Simulation summary

1. cubic boron nitride, (Mg_{B} + H_{i}) complex, charge +1, spin 1/2, about Cs symmetry, nucleus: N with 3 B at 1.52 Å and 1 Mg at 1.86 Å, with the most spin: r2SCAN on HSE06 geometries (remark: probably depends on the cell's size; the sign means little, as η is near 1) quadrupole coupling eQVzz/h of ¹⁴N -1.18 MHz
2. wurtzite GaN (P63mc), Mg on Ga's site next to interstitial F, charge -1, spin 1/2, about Cs symmetry, nucleus: N with 4 Ga at 1.94 to 1.96 Å, 2.77 Å from the atom with the most spin: r2SCAN on HSE06 geometries quadrupole coupling eQVzz/h of ¹⁴N 0.19 MHz, net spin on the atom (in its Voronoi cell) 0.080 electrons
3. w-aluminum nitride, (Y_{Al} + V_{Al}) complex, charge -1, spin 1, about Cs symmetry, nucleus: N with 2 Al at 1.78 to 1.79 Å and 1 Y at 2.10 Å, 3.16 Å from the atom with the most spin: r2SCAN on HSE06 geometries (remark: the sign means little, as η is near 1) quadrupole coupling eQVzz/h of ¹⁴N 2.64 MHz
4. beta-silicon nitride (P63/m), (C_{Si} + Hf_{Si}) complex, charge +1, spin 1/2, about C1 symmetry, nucleus: N with 3 Si at 1.74 to 1.75 Å, 2.89 Å from the atom with the most spin: r2SCAN on HSE06 geometries quadrupole coupling eQVzz/h of ¹⁴N -1.87 MHz, net spin on the atom (in its Voronoi cell) 0.053 electrons